Calculated properties

1. FePt12In3 [P4/mmm, No. 123]: r²SCAN average volume per atom 15.8 Å³ per atom
2. C16H12CdN6S4 [P21/c]: r2SCAN+rVV10 electric field gradient Vzz at Cd 7.50 ×10²¹ V/m², Cd quadrupolar asymmetry parameter ηQ 0.15
3. Mn2Am2O7 [Fd-3m, No. 227]: r2SCAN+U magnetic polarization J 1.62 T, degree of spin polarisation at the Fermi energy 100 %
4. Mn12P5 [I4/m, No. 87]: r²SCAN theoretical energy gap 0.00 eV
5. SrSc4Zn5 [P4/mmm, No. 123]: r²SCAN orbital-resolved DOS at EF for Sr 4d (eV⁻¹ per Sr atom) 0.58, orbital-resolved DOS at EF for Sc 3d (eV⁻¹ per Sc atom) 1.16, orbital-resolved DOS at EF for Zn 3d (eV⁻¹ per Zn atom) 0.016
6. Co5IrPt6 [Immm, No. 71]: r²SCAN ωp 3.99 eV, square root of the mean-square Fermi velocity 3.83 ×10⁵ m/s, bulk resistivity × electron mean free path 14.8 ×10⁻¹⁶ Ω m², minimum plasma frequency 3.50 eV, largest principal plasma frequency 4.54 eV, ρ × λ (best axis) 11.4 ×10⁻¹⁶ Ω m²
7. BaY2Ag3 [P4/mmm, No. 123]: r²SCAN ωp 4.27 eV, square root of the mean-square Fermi velocity 5.20 ×10⁵ m/s, bulk resistivity × electron mean free path 14.7 ×10⁻¹⁶ Ω m², minimum plasma frequency 2.68 eV, largest principal plasma frequency 4.88 eV, ρ × λ (best axis) 11.7 ×10⁻¹⁶ Ω m²
8. Pd7SbTe2 [I4/mmm, No. 139]: r²SCAN reflectivity at 450 nm 35 %, reflectivity at 550 nm 44 %, reflectivity at 633 nm 55 %, reflectivity at 650 nm 57 %
9. Tl3La2TbS6 [C2/m, No. 12]: r2SCAN+rVV10 electric field gradient Vzz at La 5.86 ×10²¹ V/m², La quadrupolar asymmetry parameter ηQ 0.14, abs(CQ) for La 29.2 MHz, highest NQR transition frequency for La 6.24 MHz
10. ZrIrB4 [Pbam]: r²SCAN (ρλ)_max (worst transport axis) 23.4 ×10⁻¹⁶ Ω m²
11. Sc2VAl3 [R-3m, No. 166]: r²SCAN log-log slope of magnetic moment versus volume 1.02, B 94.7 GPa
12. C13H11CuN3O5S [P1, No. 1]: r2SCAN+rVV10 band gap pressure coefficient -17.8 meV/GPa, theoretical volume deformation potential of the band gap aV 0.22 eV, theoretical logarithmic volume derivative of the minimum direct bandgap 0.16 eV, B 12.1 GPa
13. Tl4Dy3YS8 [R-3m]: HSE (remark: 4f levels left out) theoretical band-gap energy (incl. SOC) 1.92 eV
14. IrCuZn2 [I4/mmm, No. 139]: r²SCAN (ρλ)_max (worst transport axis) 15.0 ×10⁻¹⁶ Ω m²
15. CaAg2Zn2 [I4/mmm, No. 139]: r²SCAN ωp 5.70 eV, square root of the mean-square Fermi velocity 7.56 ×10⁵ m/s, bulk resistivity × electron mean free path 12.3 ×10⁻¹⁶ Ω m², minimum plasma frequency 5.50 eV, largest principal plasma frequency 5.79 eV, ρ × λ (best axis) 11.7 ×10⁻¹⁶ Ω m²
16. Ho3GaO6 [Cmc21]: r²SCAN average electron effective mass 0.46 m_0
17. La4GeTe2Se [P2/m, No. 10]: r2SCAN+rVV10 Ge 4p orbital occupancy per atom 3.0, occupied Ge 4p band centre relative to EF -1.53 eV, Te 5s orbital occupancy per atom 1.6, occupied Te 5s band centre relative to EF -11.93 eV, Te 5p orbital occupancy per atom 4.4, occupied Te 5p band centre relative to EF -3.64 eV
18. ZrRuPtZn [F-43m, No. 216]: r²SCAN N(EF) 0.10 per eV per atom
19. PbSc2Te4 [Cmcm, No. 63]: r2SCAN+rVV10 mean net atomic charge of Pb from Bader analysis 0.85 e, mean net atomic charge of Sc from Bader analysis 1.69 e, mean net atomic charge of Te from Bader analysis -1.06 e
20. C14H12Cl2O2 [P-1]: r2SCAN+rVV10 nearest-neighbour C–H distance 1.08 Å, nearest-neighbour C–O distance 1.22 Å, nearest-neighbour C–C distance 1.36 Å, nearest-neighbour C–Cl distance 1.75 Å
21. C6H14N8NiO2 [P21/c, No. 14]: r2SCAN+rVV10 N 2p orbital occupancy per atom 3.3, centroid of the occupied N 2p PDOS (E_VBM = 0) -5.56 eV, H 1s orbital occupancy per atom 0.6, centroid of the occupied H 1s PDOS (E_VBM = 0) -6.28 eV
22. OsBr4 [Pbca, No. 61]: r2SCAN+rVV10 magnetic moment 0.00 Bohr magnetons per atom
23. Sc6P3Se2S [C2/m, No. 12]: r²SCAN ε1 at 633 nm 5.1, imaginary relative permittivity (2nk) at 633 nm 4.8
24. GdOs2GeSi [I4mm, No. 107]: r²SCAN interband ε2 at 3 eV 10, interband ε2 at 5 eV 9.7
25. KCo(CO3)(PO4) [P-1, No. 2]: HSE theoretical lowest direct bandgap 2.55 eV
26. La10Si3Sb3 [P-62m, No. 189]: r²SCAN nearest-neighbour La–Si distance 3.15 Å, nearest-neighbour La–La distance 3.19 Å, nearest-neighbour La–Sb distance 3.19 Å
27. TaNb2W3 [P4/mmm, No. 123]: r²SCAN width of the hyperbolic region 0.00 eV, avg. Im ε_inter for λ from 800 to 2500 nm 24
28. ordered Cs0.5Rb0.5AlF4 [R-3, No. 148]: r2SCAN shifted to the HSE06 gap lowest photon energy with direct absorption coefficient α_dir ≥ 1 μm⁻¹ 9.49 eV, theoretical offset of the absorption onset above the band gap 0.52 eV, lowest photon energy with direct absorption coefficient α_dir ≥ 10 μm⁻¹ 9.99 eV, coefficient of direct absorption for 589 nm light 0.00 per μm, limiting efficiency of a 0.5-micrometre-thick solar cell based on the direct absorption spectrum 0.0 %
29. Ti5NbIn6 [Immm, No. 71]: r²SCAN incompressibility 100 GPa
30. CaLaSi3 [Cmcm, No. 63]: r²SCAN incompressibility 73 GPa
31. K3NdSi2O7 [P63/mcm, No. 193]: r²SCAN D_calc 3.33 g/cm³
32. HfMnRu2 [P4/mmm]: r²SCAN interband ε2 at 3 eV 20, interband ε2 at 5 eV 14